{"compound": "Si impurity at the hcp Ru (101̄3)[12̄10] symmetric tilt GB", "system": "substituting for Ru, 1.5 solute atoms per nm²", "method": "PBEsol + Landauer transport", "remark": "the same calculation in r2SCAN missed its lab check on pure metals' clean boundaries; may not be converged", "specific resistance added to the clean boundary's [fΩ m²]": 0.086, "specific resistance [fΩ m²]": 0.406, "mean electron reflection probability [%]": 41.6, "Landauer conductance per area [×10¹⁵ S/m²]": 1.024}
{"compound": "single Mo interstitial in amorphous SiO₂ containing one OH group for every six Si atoms", "system": "charge +1, mean over cells", "method": "r²SCAN+rVV10 on r²SCAN geometries", "remark": "not checked against measurements; the glass is a bond-switching model; a lower path may be missing; a saddle is unconfirmed", "barrier to migrate 10 Å from its lowest site [eV]": 3.33}
{"compound": "low-density amorphous InGaZnO₄ (5.24 g/cm³)", "system": "In atom (neighbours O at 2.09, 2.10, 2.15, 2.18 and 2.22 Å; nearest metal Zn at 3.21 Å; 3.49 Å from the defect) at an O vacancy holding one H (charge 0; as H on metal; the missing O was bonded to 2 In and 1 Zn; nearest metals In at 1.8 Å, In at 1.9 Å, Zn at 2.2 Å, Zn at 2.5 Å and In at 3.5 Å)", "method": "LAK on r²SCAN geometries", "remark": "not checked against measurements; a learned potential made the glass; the isotropic part lacks core polarization; this form is never the stable one in HSE06", "isotropic ¹¹⁵In hyperfine coupling [MHz]": 42.6, "principal ¹¹⁵In hyperfine value (smallest in size) [MHz]": 41.6, "principal ¹¹⁵In hyperfine value (middle in size) [MHz]": 42.3, "principal ¹¹⁵In hyperfine value (largest in size) [MHz]": 44.0}
{"compound": "gaseous In(acac)3", "system": "name: tris(acetylacetonato)indium", "method": "ωB97M-V without VV10//ωB97X-D3(BJ)", "dipole moment [D]": 0.15}
{"compound": "amorphous indium gallium zinc oxide with an atomic ratio of In:Ga:Zn = 1:2:1", "system": "O atom (bonded to 3 In and 1 Zn at 1.92 to 2.39 Å), defect-free, quenched sample 3", "method": "LAK on r²SCAN geometries", "remark": "such values missed their lab check; a learned potential made the glass; the sign means little, as η is near 1", "quadrupole coupling C_Q of ¹⁷O [MHz]": -1.90}
{"compound": "single Mo adatom on Mo(110) with 25% of the surface-layer atoms replaced by Pd", "method": "r²SCAN+rVV10", "remark": "not checked against measurements; the added element's arrangement is assumed", "hopping diffusion barrier in the easiest direction [eV]": 1.152, "barrier for exchange with a surface atom [eV]": 1.053}
{"compound": "CaAg2Ge2", "space_group": "I4/mmm", "method": "RPBE", "remark": "not checked against measurements", "electron-phonon coupling constant λ": 0.342, "transport electron-phonon coupling constant λ_tr (along a)": 0.336, "transport electron-phonon coupling constant λ_tr (along c)": 0.309, "logarithmic average phonon energy ω_log [meV]": 11.1}
{"compound": "gaseous ZrCpBr2", "system": "name: dibromo(cyclopentadienyl)zirconium", "method": "ωB97X-D3(BJ)", "Hirshfeld charge on the Zr atom [e]": 0.41, "Hirshfeld charge on the cyclopentadienyl ligand [e]": 0.04, "Hirshfeld charge on each Br atom [e]": -0.22, "Hirshfeld spin population on the Zr atom": 0.86, "Hirshfeld spin population on the cyclopentadienyl ligand": 0.11, "Hirshfeld spin population on each Br atom": 0.01}
{"compound": "Cl⁺ fragment ion production via e⁻ + AsCl₂(NCO) → AsCl(NCO) + Cl⁺ + 2e⁻ in the gas phase", "method": "PBE0-D3(BJ)//ωB97X-D3(BJ)", "remark": "not checked against measurements", "thermochemical threshold energy at 0 K [eV]": 16.15}
{"compound": "amorphous SiO2 with 4.1 OH per nm²", "system": "reaction C4H7O2* + H* → C3H8 + CO2* at a full inhibitor layer of butanoic acid (bound by nPrCOOH + OH* → C4H7O2* + H2O; 3.4 per nm²), 1.45 nm² cell", "method": "transition-state theory on r²SCAN+rVV10", "remark": "this method missed its lab check on layers' densities and losses; a higher saddle may lie on the way; one patch of a glass that a learned potential made; the loss may only thin the layer; the slab has a lower form; with estimated vibrations", "log10 of the net rate per site in s⁻¹, ignoring competing reactions (150 °C)": -28.6, "log10 of the net rate per site in s⁻¹, ignoring competing reactions (250 °C)": -20.5, "log10 of the net rate per site in s⁻¹, ignoring competing reactions (350 °C)": -15.1, "log10 of the net rate per site in s⁻¹, ignoring competing reactions (450 °C)": -11.1}
{"compound": "AlN", "system": "oxygen-for-nitrogen substitution complexed with a missing aluminum atom (ON–VAl), charge -2, atom: Al with 1 O at 1.82 Å and 3 N at 1.87 to 1.89 Å, 1.8 Å from the defect", "method": "PBEsol ΔSCF on r²SCAN geometries", "remark": "such values missed their lab check, which had only other elements", "core-level Al 2p binding-energy shift (relative to the perfect crystal) [eV]": -0.35}
{"compound": "complex formation equilibrium C₃H₄N₂ + [Pd(H₂O)₄]²⁺ ⇌ [Pd(C₃H₄N₂)(H₂O)₃]²⁺ + H₂O in aqueous medium", "system": "ligand, in any protonation state: pyrazole", "method": "LC-ωPBE-D3(BJ)/SMD//B3LYP-D4 with no outer waters", "remark": "the same calculation in ωB97M-V/SMD missed its lab check; the method's mean absolute error on like measurements is 8.8 log units", "log10 of the binding constant at 25 °C": 11.7}
{"compound": "anatase-type TiO₂ with Ti-site co-doping by 4 Al and 4 Ta per 8 formula units", "system": "lowest arrangement found, stress-free", "method": "DFT-LDA", "remark": "the same calculation in r2SCAN+rVV10 missed its lab check; these methods wrongly put other TiO2 phases below rutile", "energy relative to the rutile phase [meV per formula unit]": 36.5}
{"compound": "Pt", "space_group": "#225", "system": "atomic S adsorbate on the (111)-oriented surface, unreconstructed, with the B step (close-packed, with a triangular microfacet), on the vicinal (332) surface with terraces 12.8 Å wide, one S per 8.3 Å of step, with S at the step, in an fcc hollow, bonded to 2 Pt of the terrace and 1 Pt of the step's foot", "method": "DFT (PBEsol)", "height above the unrelaxed step edge [Å]": -0.63, "offset from the unrelaxed step edge towards the lower terrace [Å]": 2.55, "shortest S-Pt distance [Å]": 2.26}
{"compound": "Ti", "space_group": "#194", "system": "hydrogen atoms inserted at random interstitial positions, 6.2 per 100 lattice sites, atoms at rest, averaged over directions", "method": "PBEsol + Kubo-Greenwood", "remark": "not checked against measurements; the extrapolation to zero broadening is over 20% unsure; may be somewhat high, as the method gives the perfect crystal a resistivity too", "residual resistivity [μΩ cm]": 31.3, "residual resistivity per defect concentration [μΩ cm per % of sites]": 5.0}
{"compound": "dissociation of adsorbed Al(CH₃)₂F into adsorbed Al(CH₃)₂ and F on Rh(111)", "method": "RPBE//rev-vdW-DF2", "remark": "this method puts whole depositions too far uphill", "reaction energy (each species adsorbed separately) [eV]": 1.26}